* ZnO (space group P6_3mc) doped with 8.8×10²⁰ cm⁻³ of Nb replacing 2.08% of the Zn atoms, periodic array of neutral dopants, at the undoped r2SCAN lattice, site symmetry m, no spin-orbit coupling: DFT (r2SCAN) (remark: not checked against measurements; another form is close in energy, and other methods may prefer it) mean energy of the second-lowest majority-spin Nb d level in the conduction band (above the valence band edge) 2.79 eV, bottom of the second-lowest majority-spin Nb d level in the conduction band (above the valence band edge) 2.75 eV, top of the second-lowest majority-spin Nb d level in the conduction band (above the valence band edge) 2.80 eV, filling of the second-lowest majority-spin Nb d level in the conduction band 5 %, share on Nb of the second-lowest majority-spin Nb d level in the conduction band 75 %